Compound, Symmetry, System, Functional, Remark, Isotropic component of the phosphorus-31 hyperfine tensor [MHz], Dipolar ³¹P hyperfine coupling T (A∥ = A_iso + 2T) [MHz]
cubic GaP, -, "V_Ga-N_P, charge -2, spin 1/2, about C1 symmetry, nucleus: P with 4 Ga at 2.36 to 2.41 Å, 7.45 Å from the atom with the most spin", DD-PBE0 on HSE06 geometries, the isotropic part lacks core polarization, 28.3, 13.2
zinc-blende InP, F-43m, "Au on In's site, charge +1, spin 3/2, about Td symmetry, nucleus: P with 1 Au at 2.45 Å and 3 In at 2.58 Å, 2.45 Å from the atom with the most spin, mean of 4 alike", r2SCAN on HSE06 geometries, the ground state is unsure; the isotropic part lacks core polarization, 68.3, 23.4